Simulation summary

1. Ti-Pt compound Ti5Pt3 (space group P-4m2): r²SCAN incompressibility 189 GPa
2. Ta-V-Ru compound Ta5VRu6 (space group Immm): r²SCAN incompressibility 255 GPa
3. LaPtAl4Ge2 (space group R-3m): r²SCAN incompressibility 92 GPa
4. La-Au-Zn-Ga compound LaAuZnGa2 (space group I-4m2): r²SCAN incompressibility 91 GPa
5. BaMg2Pd (space group Cmcm): r²SCAN incompressibility 33 GPa
6. Sc-Zr-Ru compound Sc3ZrRu2 (space group P4/mmm): r²SCAN incompressibility 104 GPa
7. Ba2CuIn3 (space group Cm): r²SCAN incompressibility 33 GPa
8. Ba-Pt-In compound BaPt4In6 (space group P-6m2): r²SCAN incompressibility 106 GPa
9. Ta2Nb10Sn3As (space group Pmmm): r²SCAN incompressibility 177 GPa
10. HfFeRuSn (space group F-43m): r²SCAN incompressibility 176 GPa
11. ordered Hf1.5Ti0.5BiP (space group P3m1): r²SCAN incompressibility 117 GPa
12. Sc4NS3 (space group Cmmm): r²SCAN incompressibility 119 GPa
13. Ag-In-Ga compound Ag8In2Ga (space group C2/m): r²SCAN incompressibility 91 GPa
14. GdTa3O9 (gadolinium tantalum oxide) (space group C2/m): r²SCAN incompressibility 198 GPa
15. CoMn4O8 (cobalt manganese oxide) (space group C2/m): r²SCAN+U incompressibility 110 GPa
16. La2Zn5Al3 (space group Ibam): r²SCAN incompressibility 78 GPa
17. La3FeInS7 (lanthanum iron indium sulfide) (space group P6_3): r²SCAN incompressibility 55 GPa
18. Mg-Ru-Sn compound MgRuSn (space group P4/nmm): r²SCAN incompressibility 81 GPa
19. Sc-Co-Ru-Sn compound ScCoRuSn (space group F-43m): r²SCAN incompressibility 143 GPa
20. TiMnAs (titanium manganese arsenide) (space group Pnma): r²SCAN incompressibility 114 GPa
21. monteponite (cadmium monoxide): r²SCAN incompressibility 149 GPa [experiment: bulk modulus = 140 GPa]
22. Au-Ga-Al compound Au3GaAl2 (space group P2_1/m): r²SCAN incompressibility 112 GPa
23. CaBiSe2F (space group P4/nmm): r²SCAN+rVV10 incompressibility 57 GPa
24. MgHfP2 (magnesium hafnium phosphide) (space group R-3m): r²SCAN incompressibility 96 GPa
25. Pr3NS3 (space group Pnma): r²SCAN incompressibility 57 GPa
26. CaTe2O5 (space group Pbcn): r²SCAN incompressibility 45 GPa
27. Ni-Pd-Pt compound NiPd7Pt4 (space group P-3m1): r²SCAN incompressibility 210 GPa
28. rubidium tetrafluoroaurate(III) (space group I4/mcm): r²SCAN incompressibility 23 GPa
29. Ti-Pt compound Ti2Pt (space group I4/mmm): r²SCAN incompressibility 174 GPa
30. Mn2TaSe6 (space group C2/m): r²SCAN+rVV10 incompressibility 36 GPa
31. Sr-Ru-Al compound SrRuAl4 (space group Pmma): r²SCAN incompressibility 60 GPa
32. Ti-Cu-Ga compound Ti3Cu4Ga2 (space group C2/m): r²SCAN incompressibility 136 GPa